Calculated properties

* β-Si3N4(0001) with 6.0 NH2 and 6.0 NH per nm², etch step (*N)2(*NH)SiH + HF(g) → (*N)2SiHF···*NH2 (HF adding across the Si-N back bond (to *NH)), 1.50 nm² cell: transition-state theory on HSE06-D3(BJ)//r2SCAN+rVV10 with a CCSD(T) cluster correction (remark: r2SCAN+rVV10 missed its lab check on barriers; a higher saddle may lie on the way) log₁₀ of the surface reaction rate constant k (s⁻¹) from the adsorbed state at 25 °C -11.3, log₁₀ of the surface reaction rate constant k (s⁻¹) from the adsorbed state at 250 °C -1.0, log₁₀ of the surface reaction rate constant k (s⁻¹) from the adsorbed state at 600 °C 4.5
* SiO2(101) surface (α-cristobalite) bearing 4.9 OH/nm² as single silanols, reaction O-H* + CrO2Cl2 → O-CrO2Cl* + HCl (first ligand exchange), 1.63 nm² simulation cell: transition-state theory on ωB97M-V//r2SCAN+rVV10 (remark: r2SCAN+rVV10 missed its lab check on barriers) log10 k (s⁻¹) for barrier crossing from the adsorbed state, 300 °C 5.2, log10 k (s⁻¹) for barrier crossing from the adsorbed state, 400 °C 6.1
* Si0.5Ge0.5(100), with OH on each dimer's Si and H on its Ge, on alternate sides of the row, reaction O-H* + InMe3 → O-InMe2* + CH4 (first ligand exchange), 1.22 nm² cell: transition-state theory on ωB97M-V//r2SCAN+rVV10 (remark: r2SCAN+rVV10 missed its lab check on barriers; one random arrangement of the alloy) log10 k (s⁻¹) for barrier crossing from the adsorbed state, 300 °C 5.3, log10 k (s⁻¹) for barrier crossing from the adsorbed state, 400 °C 6.4
* pristine Au(111) surface, reaction TiCl4 → TiCl3* + Cl* (dissociative adsorption), 1.16 nm² simulation cell: transition-state theory on r2SCAN+rVV10 (remark: this method missed its lab check on barriers) log10 k (s⁻¹) for barrier crossing from the adsorbed state, 300 °C 7.6, log10 k (s⁻¹) for barrier crossing from the adsorbed state, 400 °C 8.2
* bare RuO2(110) facet, reaction H2 → H* + H* (dissociative adsorption), 1.18 nm² simulation cell: transition-state theory on r2SCAN+rVV10 (remark: this method missed its lab check on barriers; r2SCAN+rVV10's magnetism here may be an artefact) log10 k (s⁻¹) for barrier crossing from the adsorbed state, 300 °C 9.6, log10 k (s⁻¹) for barrier crossing from the adsorbed state, 400 °C 10.0
* mono-Cl-terminated Si(100)-(2×1) (one Cl bonded to each dimer atom), etch step (*Si)2SiCl2 + Br(g) → (*Si)SiBrCl2 + *Si• (Br• breaking the Si-Si back bond; once the site has reacted with 1 Cl2), in-plane supercell area: 1.18 nm2: transition-state theory on HSE06-D3(BJ)//r2SCAN+rVV10 (remark: this method missed its lab check on barriers; includes the strain of a crowded layer; semilocal DFT tends to lower or remove radicals' barriers; the path was followed in a higher electronic state) log10 k (k in s⁻¹) at 25 °C, starting from the adsorbed state 8.9, log10 k (k in s⁻¹) at 250 °C, starting from the adsorbed state 10.3, log10 k (k in s⁻¹) at 600 °C, starting from the adsorbed state 11.0
* (2×1)-reconstructed Ge(100) surface with each dimer atom capped by a single H, etch step (*Ge)2(*GeH)GeF + HF(g) → (*Ge)2GeF2 + *GeH2 (HF breaking the Ge-Ge dimer bond), lateral cell size: 1.28 nm²: transition-state theory on rev-vdW-DF2//r2SCAN+rVV10 (remark: r2SCAN+rVV10 missed its lab check on barriers) log₁₀ of the surface reaction rate constant k (s⁻¹) from the adsorbed state at 25 °C -8.8, log₁₀ of the surface reaction rate constant k (s⁻¹) from the adsorbed state at 250 °C 0.4, log₁₀ of the surface reaction rate constant k (s⁻¹) from the adsorbed state at 600 °C 5.4
* hydroxylated rutile SnO2(110) with 4.7 terminal and 4.7 bridging OH groups per nm², reaction O-SnMe3* + H2O → O-SnMe2(OH)* + CH4 (co-reactant's ligand exchange; following O-H* + SnMe4 → O-SnMe3* + CH4; the grafted Sn is bonded to one O of the surface), 1.29 nm² simulation cell: transition-state theory on r2SCAN+rVV10 (remark: this method missed its lab check on barriers; other bonds change too; sensitive to the slab's thickness) log10 k (s⁻¹) for barrier crossing from the adsorbed state, 300 °C 0.7, log10 k (s⁻¹) for barrier crossing from the adsorbed state, 400 °C 2.3
* otherwise H-passivated Ge(110) surface, reaction CH3* + H* → CH4(g) (recombinative desorption) at two top atoms that face each other across a trough (Ge-CH3 and Sn-H), 1.36 nm² simulation cell: transition-state theory on r2SCAN+rVV10 (remark: this method missed its lab check on barriers) log10 k (s⁻¹) for barrier crossing from the initial state of the path, 300 °C -5.1, log10 k (s⁻¹) for barrier crossing from the initial state of the path, 400 °C -2.5, log10 k (s⁻¹) for barrier crossing from the initial state of the path, 500 °C -0.5
* clean GaAs(001)-c(4×4)β surface, reaction Te(C2H5)2(g) → TeC2H5* + C2H5* (dissociative adsorption) at the two atoms of one dimer (bare As and bare As), mid-block dimer, 1.28 nm² periodic cell: transition-state theory on HSE06-D3(BJ)//r2SCAN+rVV10 (remark: r2SCAN+rVV10 missed its lab check on barriers) log10 k (s⁻¹) for barrier crossing from the adsorbed state, 400 °C 1.0, log10 k (s⁻¹) for barrier crossing from the adsorbed state, 550 °C 3.7, log10 k (s⁻¹) for barrier crossing from the adsorbed state, 700 °C 5.5
* pristine Rh(111) surface, reaction WCl4* → WCl3* + Cl* (further dissociation; following WCl5 → WCl4* + Cl*; the grafted W is bonded to four Rh of the surface), 0.99 nm² simulation cell: transition-state theory on rev-vdW-DF2//r2SCAN+rVV10 (remark: not checked against measurements; its electronic state is in doubt; r2SCAN+rVV10's magnetism here may be an artefact) base-10 logarithm of the barrier-crossing rate constant in s⁻¹ at 100 °C 9.9, base-10 logarithm of the barrier-crossing rate constant in s⁻¹ at 200 °C 10.5, base-10 logarithm of the barrier-crossing rate constant in s⁻¹ at 300 °C 10.9, base-10 logarithm of the barrier-crossing rate constant in s⁻¹ at 400 °C 11.1
* otherwise clean InP(110) surface, reaction Al(CH3)2* → AlCH3* + CH3* (decomposition of an adsorbed fragment; the group's CH3 moves to a surface In atom that is bonded to its site, and its Al atom bonds to a surface P atom that is two bonds from its site) at two bonded surface atoms (In-CH3 and P-Al(CH3)2), 1.47 nm² simulation cell: transition-state theory on rev-vdW-DF2//r2SCAN+rVV10 (remark: r2SCAN+rVV10 missed its lab check on barriers; the surface rearranged as it relaxed) log10 k (s⁻¹) for barrier crossing from the initial state of the path, 400 °C 7.4, log10 k (s⁻¹) for barrier crossing from the initial state of the path, 550 °C 8.4, log10 k (s⁻¹) for barrier crossing from the initial state of the path, 700 °C 9.1